Formula	Symmetry	System	Theory	Near-Fermi-level density of states (DOS, window half-width ≈ 0.4 eV) [states/eV per atom]	Electron spin polarization in an energy window around EF [%]	net μ_spin per cell [μB]	Maximum spin magnetic moment on a single atom [μB]
Fe2Pt3Ni3	Pmmm	neutral Pt-on-Fe antisite, 32-atom cell	r2SCAN+rVV10	0.656	-54.18	38.01	3.433
Fe4Pt5Ni	P4/mmm	zinc dopant on an iron site (site 2 of 2), x_Zn = 12.5%	GGA-PBEsol	0.970	-31.20	24.65	3.077